{"formula": "Fe-Co-Al compound Fe3Co2Al", "sg": "P4/mmm", "case": "(110) surface, 7.9 Å film", "xc": "PBEsol", "surface energy per unit area [J m-2]": 2.42}
{"formula": "Ti2PtNiSi2 (titanium platinum nickel silicide)", "sg": "P2_1/m", "case": "(010) surface, 5.6 Å film", "xc": "PBE", "remark": "doubtful: it includes the strain energy of another functional's geometry", "surface energy per unit area [J m-2]": 2.35}
{"formula": "fcc Ca (110) surface", "case": "11.7 Å film", "xc": "PBE", "surface energy per unit area [J m-2]": 0.54}
{"formula": "Ga3TlGe4Te4", "sg": "P1", "case": "Sn substitutional on Ga (site 2 of 3), 1 in 6", "xc": "r²SCAN+D3(BJ)", "calculated energy gap between occupied and unoccupied states [eV]": 0.000}